Calculated properties

Crystal & Space group & Case & Method & Remark & Surface energy [J/m^2] \\
\hline
Y3NiIn2Ga3 intermetallic & P-62m & (10-10) facet, 12.3 Å thick film & HISS & doubtful: it includes the strain energy of another functional's geometry & 1.03 \\
Ru5Ir intermetallic & P-62m & (10-10) facet, 16.2 Å thick film & PET-OMat-S (machine-learned potential) & - & 3.26 \\
RuRhCoAl3 & P3m1 & (11-20) surface, 6.2 Å film & DFT (PBEsol) & - & 2.48 \\
Tb2O3 & P-3m1 & (0001) surface, 11.5 Å film & SevenNet-0 (machine-learned potential) & - & 0.77 \\
Hf5Ga intermetallic & Cmmm & (010) facet, 6.5 Å thick film & SCAN+rVV10 & doubtful: it includes the strain energy of another functional's geometry & 2.22 \\
CaMgPd intermetallic & Pnma & (010) facet, 8.6 Å thick film & r²SCAN+SOC & doubtful: it includes the strain energy of another functional's geometry & 0.93 \\
Ta10Nb intermetallic & C2/m & (001) facet, 14.2 Å thick film & SevenNet-l3i5 (machine-learned potential) & - & 2.36 \\
hexagonal Si2Y (10-11) & - & 10.4 Å thick film & PET-MAD-S 1.6 (machine-learned potential) & - & 0.67 \\